detailed balance with unit sticking on rev-vdW-DF2 predicts that BH3 on Mo(110) (remark: this method missed its lab check on binding energies) has a log₁₀ of the desorption rate coefficient in s⁻¹ at 200 °C of -14.5, a log₁₀ of the desorption rate coefficient in s⁻¹ at 300 °C of -9.0 and a log₁₀ of the desorption rate coefficient in s⁻¹ at 400 °C of -5.2.